Simulation summary

Calculations on Pd(111)/ZnAl2O4(001) (spinel type) with r²SCAN+rVV10 with HSE06 band edges yield an electron barrier of 3.23 eV. Calculations on Fm-3m Au(111) on Cmc21 K2S3(010) with r²SCAN+rVV10 with HSE06 band edges (remark: this method failed a lab check: a barrier's change between two metals on one substrate) yield an electron barrier of 1.09 eV and a hole barrier of 1.28 eV. With r²SCAN+rVV10 with HSE06 band edges, we obtain for InSe(0001) (P-6m2) with a TiAlN2(001) (P4/mmm) [rock salt (100)] overlayer (remark: this method failed a lab check: a barrier's change between two metals on one substrate) an electron barrier of 0.161 eV and a hole barrier of 0.940 eV. Calculations on BaTiO3(110) (P4mm) with a Co2FeSi(110) (Fm-3m) overlayer with r²SCAN+rVV10 with HSE06 band edges (remark: this method failed a lab check: a barrier's change between two metals on one substrate) yield an electron barrier of 0.0692 eV and a hole barrier of 3.22 eV. Calculations on Tl(0001) on KCl(001) (rock salt structure) with r²SCAN+rVV10 with HSE06 band edges yield an electron barrier of 2.71 eV. Calculations on TiN(001) on ZrO2(110) (polar orthorhombic hafnia structure) with r²SCAN+rVV10 with HSE06 band edges yield an electron barrier of 1.58 eV. When TiN on ZrO2 is measured, the Schottky barrier for electrons is 2 eV (film, in ZrO2/SrO/ZrO2 capacitor stack, approximate, internal photoemission). With r²SCAN+rVV10 with HSE06 band edges, we obtain for Al2O3(01-12) (R-3c) with a Ta(110) (Im-3m) overlayer, coincidence cell 4 (remark: this method failed a lab check: a barrier's change between two metals on one substrate) an electron barrier of 3.32 eV and a hole barrier of 4.88 eV. Calculations on CdZnTe2(110) with a Ti5Ge3 overlayer with r²SCAN with HSE06 band edges (remark: this method failed a lab check: a barrier's change between two contacts on one III–V crystal; this method failed a lab check: a barrier's change between two nitrides or other such compounds on Si or Ge) yield an electron barrier of 0.225 eV and a hole barrier of 1.25 eV. Calculations on Fm-3m Cu(100) on P42/mnm SnO2(100) with r²SCAN+rVV10 with HSE06 band edges (remark: this method failed a lab check: a barrier's change between two metals on one substrate) yield an electron barrier of -0.360 eV and a hole barrier of 3.21 eV. Experimentally, Cu on SnO2 has a Schottky barrier for electrons of 0.47 eV (298 K, photoresponse). With r²SCAN+rVV10 with HSE06 band edges, we obtain for BN(110) (F-43m) with a Zr2Se(010) (Pnnm) overlayer (remark: this method failed a lab check: a barrier's change between two metals on one substrate) an electron barrier of 2.94 eV and a hole barrier of 2.85 eV. With r²SCAN+rVV10 with HSE06 band edges, we obtain for BaS(100) (Fm-3m) with a TiN(100) (Fm-3m) overlayer (remark: this method failed a lab check: a barrier's change between two metals on one substrate) an electron barrier of 0.338 eV and a hole barrier of 2.73 eV. Calculations on K3Sb(10-10) (P63/mmc) with a Ta(111) (Im-3m) overlayer with r²SCAN+rVV10 with HSE06 band edges (remark: this method failed a lab check: a barrier's change between two metals on one substrate) yield an electron barrier of -0.0855 eV and a hole barrier of 0.954 eV. Calculations on Fm-3m Al(100) on R-3m LiCoO2(10-14), fit 2 with r²SCAN+rVV10 with HSE06 band edges (remark: this method failed a lab check: a barrier's change between two metals on one substrate) yield an electron barrier of 1.27 eV and a hole barrier of 2.98 eV. Calculations on Fm-3m Al(111) on Fm-3m Rb2O(111) with r²SCAN+rVV10 with HSE06 band edges (remark: this method failed a lab check: a barrier's change between two metals on one substrate) yield an electron barrier of 2.02 eV and a hole barrier of 0.724 eV. With r²SCAN+rVV10 with HSE06 band edges, we obtain for Sr3GeO(100) (Pnma) with a Ni3Ge(110) (Pm-3m) overlayer (remark: this method failed a lab check: a barrier's change between two metals on one substrate) an electron barrier of 0.894 eV and a hole barrier of -0.237 eV. With r²SCAN with HSE06 band edges, we obtain for GaSb(001) with a PdSi overlayer (remark: this method failed a lab check: a barrier's change between two contacts on one III–V crystal; this method failed a lab check: a barrier's change between two nitrides or other such compounds on Si or Ge) an electron barrier of 0.518 eV and a hole barrier of 0.0193 eV.